Al/Sc-terminated Al3Sc(111) with adsorbed B2 / rev-vdW-DF2 (remark: this method missed its lab check; the surface itself rearranges; an adsorbed atom has sunk below the surface) / ΔE_f [BH3(g)/H2(g) reference]: -1.59 eV
amorphous ternary oxide containing indium and zinc in a mole ratio of 1 to 1, Zn atom (bonded to 4 O; 3.42 Å from the defect) at interstitial H (charge +1; as a hydroxyl; nearest metals Zn at 2.5 Å, Zn at 2.5 Å, In at 2.8 Å, In at 2.9 Å and In at 3.1 Å) / r2SCAN (remark: such values missed their lab check; a learned potential made the glass) / ⁶⁷Zn C_Q: -16.1 MHz / quadrupole asymmetry parameter η: 0.56
RuCp2 adsorbed on Ru(10-15) / rev-vdW-DF2 (remark: this method missed its lab check on binding energies; some starts fell apart, so it may be short-lived) / harmonic free energy of adsorption at 10 Pa and 200 °C: -2.32 eV / harmonic free energy of adsorption at 10 Pa and 300 °C: -2.06 eV / harmonic free energy of adsorption at 10 Pa and 400 °C: -1.81 eV
Mo3B2 (space group P4/mbm) / HSE06 (remark: not checked against measurements) / Sharvin conductance per unit area through the (001) plane: 0.809 ×10¹⁵ S/m² / Sharvin conductance per unit area through the (100) plane: 0.895 ×10¹⁵ S/m² / Sharvin conductance per unit area through the (110) plane: 0.862 ×10¹⁵ S/m² / Sharvin conductance per unit area through the (101) plane: 0.803 ×10¹⁵ S/m² / Sharvin conductance per unit area through the (111) plane: 0.810 ×10¹⁵ S/m² / mean ballistic G/A, averaged over all planes: 0.849 ×10¹⁵ S/m²
layered hexagonal (held flat) GaN with Mg on 25% of the cation sites and Hf on 25% of the cation sites, stress-free, one quasi-random Ga24Mg12Hf12N48 cell / LDA (remark: the same calculation in HSE06 missed its lab check) / computed VBM–CBM gap (counting any defect levels): 1.49 eV
α-AlF3 (01-12) surface with one additional AlF3 unit on it, reaction Al* + 3 F* + C2H6(g) → AlF2(C2H5)(g) + HF(g) at the added Al atom (originally bonded to 5 F), A = 1.92 nm² per surface cell / rev-vdW-DF2//r²SCAN+rVV10 (remark: r2SCAN+rVV10 missed its lab check on which materials etch) / ΔE_overall per atom removed: 4.61 eV
GaMe3 adsorbed on Ge(100)-(2×1), with one OH and one H on each dimer, and every OH on the same side of the row, coverage 0.78 per nm², intact / ωB97M-V//r²SCAN+rVV10 (remark: not checked against measurements; at best metastable, as a reacted form is lower in r2SCAN+rVV10) / adsorption energy (negative if bound): -1.08 eV
gaseous As(CF3)⁺, doublet, rearranged, cation of: (trifluoromethyl)arsenic / ωB97X-D3(BJ) / As–C separation: 1.963 Å
1L-GeSe in the SnS-type phase, +2% zigzag strain, transverse lattice parameter fixed, optimized from a polar starting geometry / HSE06 on r²SCAN+rVV10 geometries (remark: not checked against measurements) / computed VBM–CBM gap: 2.07 eV
isolated neutral K–Xe atom pair, most stable electronic state found within the spin-unrestricted approach / scalar-relativistic r²SCAN / difference between the numbers of majority- and minority-spin electrons at 2 Å: 1 / difference between the numbers of majority- and minority-spin electrons at 2.2 Å: 1 / difference between the numbers of majority- and minority-spin electrons at 2.4 Å: 1 / difference between the numbers of majority- and minority-spin electrons at 2.6 Å: 1 / difference between the numbers of majority- and minority-spin electrons at 2.8 Å: 1 / difference between the numbers of majority- and minority-spin electrons at 3 Å: 1
aqueous-phase conversion of [GaF2(H2O)4]⁺ to [GaF2(OH)(H2O)3] with release of H⁺ / PBE0-D3(BJ)/SMD//B3LYP-D4 with 12 explicit outer waters (remark: the same calculation in ωB97M-V/SMD missed its lab check; the method's mean absolute error on like measurements is 2.2 log units) / acid dissociation constant (pKa) at 25 °C: 4.9
bare (110) face of tungsten, reaction [C4H10O3P]* + MoCl5 → Cl* + [C4H10O3P]MoCl4* at a full inhibitor layer of butylphosphonic acid (bound by BuPO3H2 → PC4H10O3* + ½ H2; 5.4 per nm²), less one molecule per cell,, slab cell with a surface area of 1.48 nm² / optB88-vdW//r²SCAN+rVV10 (remark: not checked against measurements; the reference layer relaxed to a lower form) / reaction energy with the products still adsorbed, referenced to the separated reactants: -2.66 eV
bare TiN(100) + 22.4 F/nm², recoil ejection of F from the surface, one trajectory with 5.929 eV imparted along the outward normal to the topmost atom, F, held to the surface by 1 F-Ti bond, 0.71 nm² surface cell at 0 K / r²SCAN molecular dynamics / ΔE_pot at 7.34 fs: 1.70 eV / ΔE_pot at 16.66 fs: 3.46 eV / ΔE_pot at 29.38 fs: 4.55 eV / ΔE_pot at 42.86 fs: 4.98 eV / ΔE_pot at 59.7 fs: 4.87 eV
aqueous Si-Si cleavage reaction between H3PO4 and the Si(SiH3)2(OH)-SiH3 cluster model of silicon, with 3 extra water molecules treated explicitly, 1 mol L⁻¹ etchant, direct pathway involving no adduct / PBE0-D3(BJ)/SMD//B3LYP-D4 (remark: this method missed its lab check; the change with temperature is unreliable) / log10 of the Eyring rate constant per bond (s⁻¹) at 80 °C and 1 M etchant: -6.8 / log10 of the Eyring rate constant per bond (s⁻¹) at 160 °C and 1 M etchant: -5.2
isolated neutral Mn–Pd atom pair, zero of energy at infinitely separated atoms, lowest electronic state obtained / scalar-relativistic ωB97M-V (remark: not checked against measurements) / interatomic potential energy U(r) at r = 2 Å: -0.443 eV
gas-phase reaction [Y(NEt2)3]2 → 2 Y(NEt2)3 / a collision-limit estimate on ωB97M(2)//PBE0-D3(BJ) (remark: not checked against measurements) / log10 of the upper limit to the high-pressure-limit rate constant (s⁻¹) at 200 °C: -4.0 / log10 of the upper limit to the high-pressure-limit rate constant (s⁻¹) at 300 °C: 0.2 / log10 of the upper limit to the high-pressure-limit rate constant (s⁻¹) at 400 °C: 3.2
Ga2S3 monolayer (α-In2Se3 prototype), biaxial strain: -4%, starting geometry for relaxation: polar, metal coordination: 4 (bottom), 6 (top) / LDA (remark: not checked against measurements) / a: 3.412 Å / separation of the two outermost atomic planes: 6.03 Å / height of the middle anion above the metals' mean: 0.318 Å / OOP 2D polarization (positive when pointing up): -14.00 pC/m / electrostatic potential offset of the upper vacuum from the lower vacuum: -1.581 V / mean in-plane 2D stress (positive if tensile): -7.41 N/m
gas-phase dissociation AlH3(PMe3)⁺ (in loosely held pieces) → AlH2(PMe3)⁺ + H / ωB97M-V//ωB97X-D3(BJ) (remark: not checked against measurements) / dissociation energy D_0: 0.97 eV
RuF(CO) + F channel of gas-phase RuF2(CO) dissociation / ωB97M-V//ωB97X-D3(BJ) (remark: not checked against measurements) / energy required to break the bond at T = 0 K: 4.29 eV
Ta (space group P42/mnm), interstitial Ru / PBEsol on r²SCAN geometries (remark: not checked against measurements) / solution energy of Ru relative to bulk Ru: 2.13 eV
(0001) surface of β-Si3N4 with 6.0 NH2 nm⁻² and 6.0 NH nm⁻², etch step (*N)SiF3 + HF(g) + NH3(g) → *NH + NH3(g) + SiF4(g) (HF breaking the last Si-N back bond, with NH3 as the proton's relay; once the site has reacted with 2 HF; the site also has a dative bond), A = 1.50 nm² per surface cell / transition-state theory on ωB97M-V//r²SCAN+rVV10 (remark: r2SCAN+rVV10 missed its lab check on barriers; the reference surface relaxed to a lower form) / log10 of the rate coefficient in s⁻¹ for crossing the activation barrier from the adsorbed state, 25 °C: -2.9 / log10 of the rate coefficient in s⁻¹ for crossing the activation barrier from the adsorbed state, 250 °C: 3.6 / log10 of the rate coefficient in s⁻¹ for crossing the activation barrier from the adsorbed state, 600 °C: 7.0
interstitial H in amorphous In-Ga oxide (In:Ga = 1:2), mean over sites / DD-PBE0 (remark: a learned potential made the glass; not checked against measurements; leaves out levels buried in the valence band, so may be too shallow; some of its traps are shallow in r2SCAN, and may ionise in a larger cell) / filled Kohn-Sham defect level relative to the conduction band minimum (charge -1, as a hydroxyl beside two trapped electrons): -2.20 eV
a shorted capacitor of polar (Pca21) HfO2 (001) between Ta(110) electrodes, 8 cation planes thick, bcc Ta strained to fit the film, abrupt single-domain model, polarization counted from cubic fluorite, planes counted from the interface that the polarization points away from / r²SCAN+rVV10 (remark: not checked against measurements) / avg. cation Bader charge, cation plane no. 1: 2.36 e / avg. cation Bader charge, cation plane no. 2: 2.65 e / avg. cation Bader charge, cation plane no. 3: 2.65 e / avg. cation Bader charge, cation plane no. 4: 2.65 e / avg. cation Bader charge, cation plane no. 5: 2.66 e / avg. cation Bader charge, cation plane no. 6: 2.66 e
gas-phase dissociation EtSH → CH2CH2SH + H, parent molecule: ethanethiol / r²SCAN-D4//ωB97X-D3(BJ) (remark: not checked against measurements) / energy required to break the bond at T = 0 K: 4.03 eV